DFT results

1. amorphous InGaZnO4 with a low mass density of 4.75 g cm⁻³, Zn atom (bonded to 4 O; 2.44 Å from the defect) at interstitial H (charge -1; as a hydroxyl; nearest metals Zn at 2.4 Å, In at 2.5 Å, Zn at 2.5 Å, Zn at 2.9 Å and Ga at 3.1 Å): HSE06 on r²SCAN geometries (remark: such values missed their lab check; a learned potential made the glass; metals trap two of the electrons, and in HSE06 such forms are almost never as stable as charge +1; the sign means little, as η is near 1) ⁶⁷Zn quadrupolar coupling constant C_Q -12.4 MHz